DFT results

| compound | symmetry | functional | hole conductivity effective mass (directional harmonic mean) [m₀] | G_VRH [GPa] | Hill-averaged Young's modulus [GPa] | frequency of the highest optical mode at Γ in the computed cell [cm-1] | ΔH_mix relative to Hg₂SSe (I4̄2d) and Zn₂SSe (I4̄2d) [meV/atom] | VRH Poisson's ratio |
|---|---|---|---|---|---|---|---|---|
| Zn3HgS2Se2 | C2 | PBEsol | 0.210 | 26.39 | 70.01 | 310.6 | 8.451 | 0.326 |